Simulation summary

YLa$_5$Ge$_4$ (space group P4/mmm) by r²SCAN (remark: the magnetic order is undecided) -> magnetization M 0.00 μB per atom
full-Heusler GaVFe$_2$, (111)-oriented surface by r²SCAN -> surface formation energy 2.39 J/m2
Cr$_2$SrLi$_2$Se$_5$ (space group P3) by r²SCAN -> volume per atom 21.5 Å^3/atom
magnesium metaniobate (MgNb$_2$O$_6$) (space group Pbcn) by r²SCAN -> bulk elastic modulus 150 GPa
PbW$_3$ (space group C2/m) by r²SCAN -> magnetization M 0.00 μB per atom
Fe$_3$Mo$_2$Si (space group P6$_3$/mmc) by r²SCAN -> volume per atom 12.7 Å^3/atom
SrNiO$_4$B (space group Pnma) by r2SCAN+U -> bulk elastic modulus 122 GPa
ReBaO$_3$ (space group P6$_3$/mmc) by HSE -> maximum magnetic moment on an individual atom 1.31 μ_B, saturation magnetization 0.00 T, energetic preference for ferromagnetism over the lowest-lying alternative ordering -384 meV per magnetic atom
CsBa2Be2(BC4O12)(CO3)2 (space group I-42d) by HSE -> volume per atom 13.3 Å^3/atom
GeTeSe (space group P$\bar{1}$) by r2SCAN+rVV10 -> magnetization M 0.00 μB per atom
WAl$_2$O$_6$ (space group P4$_2$/mnm) by r²SCAN -> ΔH$_f$ -2.87 eV/atom
AlAu (space group Pnma), non-spin-polarized by r²SCAN -> ΔH$_f$ -0.40 eV/atom; vs experimental value: AlAu (phase not stated): formation enthalpy -18.5 kcal/mol, or -0.401 eV/atom (298 K)
Hf$_2$GeN$_4$ (space group Pnma) by r²SCAN -> computed minimum vertical gap between the valence and conduction bands 2.23 eV
AlFe$_2$NbC$_2$ (space group P6$_3$/mmc), (10$\bar{1}$0)-oriented surface, non-spin-polarized by GGA-PBEsol -> work function 4.27 eV
Zn$_3$Hg$_2$O$_5$ (space group P$\bar{3}$m1) by r2SCAN+rVV10 -> magnetization M 0.00 μB per atom
Rh2NbGa (space group I4/mmm) by GGA-PBEsol -> bulk elastic modulus 236 GPa